Computed values

HSE06 predicts that Ca5YAg3 [Amm2] (remark: doubtful: it includes the strain energy of another functional's geometry) has an energy of mixing from Ca2Ag and Y2Ag in the P-62m structure of 46.75 meV/atom.
rMS-RPBEl gives Ag3 Ca2 Y4 [Amm2, no. 38] (remark: doubtful: it includes the strain energy of another functional's geometry) an energy of mixing from Ca2Ag and Y2Ag in the P-62m structure of 75.16 meV/atom.